transition-state theory on optB88-vdW//r²SCAN+rVV10 predicts that the reaction [C4H7O]H* + RuO4 → [C4H7O]ORuO2(OH)* at a full inhibitor layer of butanal (bound by butanal → C4H8O*; 0.9 per nm²) on amorphous Si3N4 surface with 4.3 NH2 nm⁻² and 4.3 NH nm⁻² (1.16 nm² cell, gas at 10 Pa) (remark: not checked against measurements; its edge-sharing tetrahedra may be unusually reactive; one patch of a glass that a learned potential made; the slab has a lower form; with estimated vibrations) has an Arrhenius E_a of the reaction from the adsorbed state at 250 °C of 0.45 eV, a common logarithm of the forward reaction rate coefficient (per second, from the adsorbed state) at 250 °C of 8.3, a log10 of the backward rate constant (s⁻¹) at 250 °C of -2.2 and a base-10 logarithm of the reactive sticking coefficient, 250 °C of -0.4.
transition-state theory on HSE06-D3(BJ)//r²SCAN+rVV10 gives the reaction [C5H8N2]H* + RuO4 → [C5H8N2]ORuO2(OH)* at a full inhibitor layer of 1,3-dimethylimidazol-2-ylidene (bound by IMe + H* → C5H9N2*; 0.7 per nm²) on amorphous SiO2 with 4.1 OH/nm² (1.45 nm² cell, gas at 10 Pa) (remark: not checked against measurements; one patch of a glass that a learned potential made; the slab has a lower form; with estimated vibrations) an Arrhenius E_a of the reaction from the adsorbed state at 250 °C of 0.97 eV, a common logarithm of the forward reaction rate coefficient (per second, from the adsorbed state) at 250 °C of 2.3, a log10 of the backward rate constant (s⁻¹) at 250 °C of -15.9 and a base-10 logarithm of the reactive sticking coefficient, 250 °C of -8.3.